Calculated properties

When an O atom (neighbours Ga at 1.80 Å (which has 4 O), Ga at 1.85 Å (4 O), In at 2.28 Å (5 O); 3.38 Å from the defect) at an O vacancy (charge +2; the missing O was bonded to 1 In and 2 Ga; nearest metals Ga at 2.4 Å, In at 2.5 Å, Ga at 3.4 Å, In at 3.4 Å and Ga at 3.4 Å) in amorphous In-Ga-Zn oxide (In:Ga:Zn = 2:3:1) is calculated with LAK with a full core hole on r2SCAN geometries (remark: such values missed their lab check; a learned potential made the glass; includes a lasting rearrangement of the glass), the O K-edge onset energy relative to that of the same atom in the defect-free cell is 0.29 eV and the shift of the intensity-weighted mean energy of the O K-edge absorption vs. the same atom with the defect absent is 0.23 eV.
We ran LC-ωPBE-D3(BJ)/SMD//B3LYP-D4 on the aqueous cleavage of the Si-N bond of Si(NH2)3-NH2 (a cluster model of silicon nitride) by H3PO4 with H3O⁺ (3 further explicit waters, etchant at 1 mol/L, its parts already together, an alternative to the lowest path found, associative path) (remark: this method missed its lab check; ωB97M-V's Si-N barriers are far below those from measured etch rates) and found that its Gibbs energy of activation at 25 °C taken as the largest increase from the reactants or any preceding minimum is 71.5 kJ mol⁻¹.
When the oxidation by aqueous H2SO5 of the Si-Si bond at a (100)-like SiHF-Si edge site of the H-terminated Si10 cage model of silicon (stepwise oxidation mechanism, with 3 additional explicit waters, etchant as a preformed complex at 1 M) is calculated with LC-ωPBE-D3(BJ)/SMD//B3LYP-D4 (remark: this method missed its lab check), the Gibbs energy of activation at 25 °C taken as the largest increase from the reactants or any preceding minimum is 105.6 kJ mol⁻¹ and the decadic logarithm of the Eyring–Polanyi rate per bond in s⁻¹ at 25 °C with the pre-formed etchant complex at 1 mol dm⁻³ is -5.7.
When CH2NCCH* → CHCN* + CH2* on the Al/Cu-terminated θ-CuAl2(101) surface is calculated with harmonic transition-state theory on r2SCAN+rVV10//rev-vdW-DF2 (remark: the same calculation in rev-vdW-DF2 missed its lab check on barriers), the log₁₀ of the forward rate constant k_f (s⁻¹) at 200 °C is 2.8, the log₁₀ of the forward rate constant k_f (s⁻¹) at 300 °C is 4.7, the log₁₀ of the forward rate constant k_f (s⁻¹) at 400 °C is 6.1, the log10 of the backward rate constant in site⁻¹ s⁻¹ at 300 °C and unit coverages is -1.5 and the log10 of the probability of reaction per surface impingement from the gas at 300 °C is 0.0.
When randomly placed In atoms on Cu sites in Cu in Fm-3m (5.8 per 100 lattice sites) is calculated with GGA-PBEsol, the typical nearest-neighbor distance d(In–In) is 3.31 Å, the typical nearest-neighbor distance from In to Cu is 2.58 Å and the typical nearest-neighbor distance d(Cu–Cu) is 2.48 Å.
We ran r2SCAN+rVV10//rev-vdW-DF2 on Al(CH3)3Cl* dissociation to Al(CH3)3* + Cl* at the (0001) surface of ruthenium (remark: the same calculation in rev-vdW-DF2 missed its lab check; a bond is so stretched that an adsorbate may be little more than its pieces; only an estimate, as no saddle converged) and found that its activation energy (E_a) relative to the adsorbed reactant state is 0.24 eV.
When the complex formed by a vacancy on the oxygen sublattice and carbon replacing oxygen (VO–CO) in α-aluminium oxide (net spin moment: 0 μB for charge +2, 1 μB for charge +1, metastable defect configuration for charge +2) is calculated with HISS (remark: a lower electronic state was found; such values missed their lab check), the vertical optical emission energy, conduction band to defect, charge +2 before capture is 2.64 eV, the vertical absorption energy for exciting an electron from the defect at charge +1 to the conduction band is 7.74 eV, the vertical emission energy for radiative hole capture at charge state +1 is 1.71 eV and the E_abs for hole photoemission to the valence band from q = +2 (vertical) is 6.81 eV.
When a C atom (in a molecule with no bond to the surface; bonded to 3 H and C; one of 2 alike) of intact adsorbed Ru(EtCp)2 on amorphous HfO2 with 6.7 OH per nm² (coverage 0.84 per nm²) is calculated with PBEsol ΔSCF on r2SCAN+rVV10 geometries (remark: not checked against measurements; one small patch, and a learned potential made the glass), the core-level C 1s binding-energy shift (relative to C bonded to 3 H and C in gaseous Ru(EtCp)2) is -1.19 eV.
We ran r²SCAN on an O atom (bonded to 2 Ga; 2.93 Å from the defect) at an O vacancy (charge 0; the missing O was bonded to 3 Ga; nearest metals Ga at 1.4 Å, Ga at 1.6 Å, Ga at 2.0 Å, Zn at 3.4 Å and Ga at 3.5 Å) in amorphous Ga-Zn oxide (Ga:Zn = 2:1) (remark: not checked against measurements; a learned potential made the glass; with the core hole its sign may differ) and found that its O 1s binding energy shift in the initial-state approximation, relative to the O mean in the pristine film is -0.41 eV and its ΔE_B(O 1s, initial state) with respect to the same site in the defect-free cell is -0.04 eV.
When the aqueous cleavage of the Si-Ge bond of Si(OH)3-Ge(SiH3)3 (a cluster model of SiGe) by HF (3 further explicit waters, etchant at 1 mol/L, associative path) is calculated with ωB97M-V/SMD//B3LYP-D4 (remark: this method missed its lab check; ωB97M-V's barriers for Ge and SiGe are far above those from measured etch rates), the Gibbs energy of activation at 25 °C taken as the largest increase from the reactants or any preceding minimum is 54.1 kJ mol⁻¹, the base-10 logarithm of the per-bond Eyring rate in s⁻¹ at 25 °C and an etchant concentration of 1 mol L⁻¹ is 3.3 and the log k_2 (Eyring, per bond, k_2 in M⁻¹ s⁻¹, 25 °C, infinite dilution) is 3.3.
When the reaction AlCl3(g) → AlCl2* + Cl* (dissociative adsorption; AlCl2 goes to the Al adatom and Cl to the Al rest atom) at an adatom and the nearest rest atom (bare Al and bare Al) on AlN(0001)-(2×2)-Al_ad, clean surface (1.00 nm² simulation cell) is calculated with r2SCAN+rVV10 (remark: this method missed its lab check on barriers; a barrierless path may exist; a lower path may exist; one fragment hasn't reached its own site; other bonds change too; the saddle may be that of another motion), the barrier for the reverse reaction is 0.71 eV.
When SiH2CH3 on Si-terminated Mo3Si(110) with 3.7 preadsorbed PF3 per nm² (periodic surface cell of 1.35 square nanometres) is calculated with r2SCAN+rVV10//rev-vdW-DF2 (remark: the same calculation in rev-vdW-DF2 missed its lab check on clean surfaces; the layer rearranges into a higher form than its reference, and a lower one may exist), the ΔE_form with CH4, SiH4 and H2 gases as the energy reference is -0.75 eV and the shift in adsorption energy vs. the clean surface (positive if weaker) is 0.45 eV.
When a perovskite cell of 8 SrHfO3 units with 1 of its hafnium atoms replaced by cerium (equilibrium P-1 lattice, pseudocubic axes a, b, c from shortest to longest) is calculated with r2SCAN+rVV10 (remark: not checked against measurements), the a is 4.098 Å, the b is 4.103 Å, the c-axis lattice constant is 4.105 Å, the unit-cell volume per formula unit (V/Z) is 69.03 Å^3, the avg. ∠M–X–M (X = anion linking MX₆ octahedra) is 155.7 deg and the maximum lattice angle deviation from 90° is 0.4 deg.
We ran r2SCAN+rVV10 on the band of the As-S stretch of S bonded to As and two Ga (one mode per cell) on GaAs(100)-(2×2), ending in As-S pairs (1.3 nm² cell) and found that its mean internuclear distance r of the bonds taking part in the stretch is 2.358 Å and its k_∥ (Cartesian, interatomic, along the bond) is 5.8 eV/Å².
We ran PBEsol ΔSCF on r2SCAN geometries on a Zr atom (bonded to 5 O at 2.01 to 2.19 Å; 2.1 Å from the defect's centre; 3.0 Å into the orthorhombic Hf0.5Zr0.5O2 from the electrode's outer plane that the polarization points away from) at an O vacancy (4.0 Å into the orthorhombic Hf0.5Zr0.5O2 from the electrode's outer plane that the polarization points away from) in a stack of orthorhombic Hf0.5Zr0.5O2 between TiN(111) electrodes with 5.6 more O per nm² (remark: atoms' shifts narrowly missed their lab check; one small model of the interface; the oxide has a head-to-head domain wall; without the defect, a final state screened by an electron from the metal, up to 1 eV under the poorly screened one; a final state screened by an electron from the metal, up to 1 eV under the poorly screened one) and found that its Zr 3d chemical shift relative to the same atom in the absence of the defect is -0.54 eV, its initial-state contribution to the Zr 3d core-level shift relative to the same atom without the defect is -0.36 eV and its core-hole screening contribution to the Zr 3d shift with respect to the same atom in the absence of the defect is -0.18 eV.
We ran LC-ωPBE-D3(BJ)/SMD//B3LYP-D4 on the aqueous cleavage of the Si-O bond of Si(OSiH3)F2-OSiH3 (a cluster model of SiO2) by acid hydrolysis with H3O⁺ (2 further explicit waters, etchant at 1 mol/L, associative path) (remark: this method missed its lab check; probably too high, as the hydronium must stay beside the bond) and found that its Gibbs free energy of association of the separated reactants into the reactant complex at 25 °C is 35.9 kJ mol⁻¹, its Gibbs free energy of the first transition state (Si-O bond formation) relative to the separated reactants at 25 °C is 81.5 kJ mol⁻¹, its ΔG for forming the first intermediate, an adduct, from the separate reactants at 25 °C is 75.7 kJ mol⁻¹, its ΔG(separated reactants → TS2) at 25 °C (H transfer) is 76.0 kJ mol⁻¹, its free energy of intermediate 2 (an adduct) with respect to the isolated reactants at 25 °C is 75.8 kJ mol⁻¹ and its ΔG(separated reactants → adduct IM3) at 25 °C is 79.4 kJ mol⁻¹.
We ran r2SCAN+rVV10 on an O atom (bonded to C and Si, and to Ti of the surface; O-C 1.42 Å, O-Si 1.71 Å, O-surface Ti 2.27 Å) of intact adsorbed Si(nPr)(OMe)3 on bare TiN(100) surface (θ = 0.56 nm⁻²) and found that its height relative to the topmost heavy atom of the surface before adsorption is 2.2 Å.
We ran GGA-PBEsol on the band of the up-and-down vibration of H bonded to three Mo (mixed with the in-plane vibration of H bonded to three Mo; the higher in wavenumber of 2 such; one mode per cell) at the reacting site before the step SiH2* → SiH* + H* (earlier: SiH4 dissociates at its bond to H, then the fragment gives H to the face) on bare Mo(110) surface (slab model with a cell area of 1.1 nm²) (remark: such values missed their lab check in r2SCAN+rVV10) and found that its harmonic vibrational wavenumber ν̃ is 1189 cm^-1.
When an O DB with two Al back bonds near the amorphous Al2O3/monolayer WSe2 interface (1.3 Å into the amorphous Al2O3 from interface 1, total charge 0, reaction: O-H + H′2 → O-H′ + HH′) is calculated with r2SCAN+rVV10 (remark: one path at one site in one model; only H's modes are counted; not checked against measurements), the ZPE correction to the forward barrier (H) is -0.111 eV, the zero-point vibrational energy (ZPVE) correction to the forward barrier height, deuterium case is -0.079 eV, the ΔE_ZPE,rev (H) is -0.111 eV, the zero-point shift of the backward barrier, ²H is -0.078 eV, the ZPE correction to the reaction energy (H) is 0.000 eV and the ΔE_ZPE (reaction, D) is 0.000 eV.
When a wurtzite-phase Al0.67Sc0.33N(0001) layer between two molybdenum (110) contacts held at the same potential (8 cation planes thick, ordered alloy with zigzag chains of the rarer cation, bcc Mo strained to fit the film, single domain, with Si in place of all the outermost cations at its top interface, polarized away from the top interface, planes counted from the interface that the polarization points away from) is calculated with r2SCAN+rVV10 (remark: not checked against measurements; an interface reacted), the LDOS at E_F (cation plane 7) is 0.011 per eV per cation and the LDOS at E_F (cation plane 8) is 0.052 per eV per cation.
We ran DLPNO-CCSD(T)/CBS//B3LYP-D4 plus ωB97M-V/SMD solvation on the aqueous cleavage of the Si-Ge bond of SiHF2-GeH3 (a cluster model of SiGe) by F⁻ (3 further explicit waters, etchant at 1 mol/L, associative path) (remark: this method missed its lab check; the change with temperature is unreliable; ωB97M-V's barriers for Ge and SiGe are far above those from measured etch rates) and found that its base-10 logarithm of the per-bond Eyring rate in s⁻¹ at 80 °C and an etchant concentration of 1 mol L⁻¹ is 5.9.
When an O atom (bonded to 2 Ga and 1 Zn; 1.93 Å from the defect) at interstitial H (charge -1; as a hydroxyl; nearest metals Zn at 2.6 Å, In at 2.7 Å, Ga at 2.8 Å, In at 2.9 Å and In at 2.9 Å) in amorphous oxide with a metal composition of In:Ga:Zn = 5:1:6 is calculated with r²SCAN (remark: not checked against measurements; a learned potential made the glass; it may ionize in a larger cell; metals trap two of the electrons, and in HSE06 such forms are almost never as stable as charge +1; without the cell's charged background, about 0.2 eV higher per unit of positive charge; with the core hole its sign may differ), the O 1s binding energy shift in the initial-state approximation, relative to the O mean in the pristine film is 0.64 eV and the ΔE_B(O 1s, initial state) with respect to the same site in the defect-free cell is 0.24 eV.
When a freestanding ZrO2 membrane with (111) faces and 5 cation layers, derived from the cubic Fm-3m polymorph (double-sided HF adsorption, 1 per side per 45 Å² cell) is calculated with r2SCAN on r2SCAN+rVV10 geometries (remark: not checked against measurements; the film left that phase as it relaxed, and what it became depends on the search), the surface excess energy per unit area relative to the parent crystal and gaseous HF at 0 K, averaged over both sides is 0.102 J/m2 and the energy with respect to the bulk monoclinic (P21/c) phase and isolated HF at 0 K is 196.0 meV per cation.
When O on N's site next to a vacancy of N in β-Si3N4 in P63/m (on the N site with 3 Si neighbours at a mean 1.73 Å and the N site with 3 Si neighbours at a mean 1.74 Å, net spin 0 μB at charge 0 and 1 μB at charge -1, in a metastable form at charge 0) is calculated with HSE (remark: such energies were too low in their lab check), the vertical optical emission energy, conduction band to defect, charge 0 before capture is 1.19 eV, the vertical absorption energy for exciting an electron from the defect at charge -1 to the conduction band is 3.44 eV, the vertical emission energy for radiative hole capture at charge state -1 is 2.33 eV and the E_abs for hole photoemission to the valence band from q = 0 (vertical) is 4.57 eV.
When gaseous ZrF(OH)3 (name: fluorotrihydroxozirconium) is calculated with binary-encounter-Bethe (BEB) theory on G0W0 levels//ωB97X-D3(BJ) (remark: not checked against measurements), the Maxwellian electron-impact ionization rate coefficient at T_e = 2 eV is 1.4e-16 m³/s, the Maxwellian electron-impact ionization rate coefficient at T_e = 3 eV is 1.4e-15 m³/s, the Maxwellian electron-impact ionization rate coefficient at T_e = 5 eV is 1.1e-14 m³/s and the Maxwellian electron-impact ionization rate coefficient at T_e = 10 eV is 6.7e-14 m³/s.
We ran r²SCAN on GaAlAs2 in the P-4m2 structure with 12.5% Zn occupancy of the Ga sublattice (1.4×10²¹ cm⁻³) (ordered alloy host at its undoped r2SCAN lattice constants, with a periodic neutral impurity array) (remark: not checked against measurements) and found that its difference in Fermi level depth in the valence band (with SOC minus without, undoped host, rigid bands, equal hole count) is 0.094 eV.
We ran HSE on Sc on Al's site in zinc-blende AlP in F-43m and found that its nearest-neighbour Sc–P distance, charge state 0 is 2.48 Å and its Sc off-site displacement, q = 0 is 0.08 Å.
We ran r²SCAN on Fe-substituted wurtzite GaN (16.7% cation-site substitution) (zero pressure, one Ga40Fe8N48 SQS) (remark: not checked against measurements; an electronic state is unsure) and found that its lattice constant a is 3.194 Å and its c-axis lattice parameter is 5.191 Å.
When the fragmentation of surface-bound Al(CH3)3 into Al(CH3)2 and CH3 adsorbates on Al-terminated Al3Ta(110) after preadsorption of 5.7 × 10¹⁴ I atoms/cm² (periodic surface cell of 1.4 square nanometres) is calculated with rev-vdW-DF2 (remark: this method missed its lab check on clean surfaces' barriers; an adsorbed state may be short-lived; the layer rearranges into a higher form than its reference, and a lower one may exist; only an estimate, as no saddle converged), the reverse barrier height, E_b,rev, from products at infinite separation on the surface is 0.60 eV.
We ran RPBE//rev-vdW-DF2 on CH3 adsorbed on Mo/Si-terminated tetragonal MoSi2(110) (remark: the same calculation in rev-vdW-DF2 missed its lab check) and found that its adsorption energy (negative values indicate binding) is -1.48 eV and its formation energy relative to CH4(g) and H2(g) is 0.89 eV.
We ran r2SCAN+rVV10 on Mg_3 on a bare (110)-oriented rutile TiO2 substrate (most stable flat-lying geometry) (remark: depends on the slab's thickness) and found that its smallest Mg-Mg separation within the cluster is 2.93 Å, its shortest interatomic distance to O in the surface is 1.97 Å, its sum of the Bader charges of the cluster atoms is 3.85 e, its m_s of the cluster (Hirshfeld, net) is 0.0 μ_B and its E_adh, frozen free-cluster reference (positive = bound) is 7.12 eV.
When S bound to the Al vacancy in AlSc in Pm-3m, No. 221 (S with 1 Al and 4 Sc neighbors) is calculated with r²SCAN (remark: rough, from a coarse k-mesh), the trace of the relaxation volume tensor is 12.6 Å^3.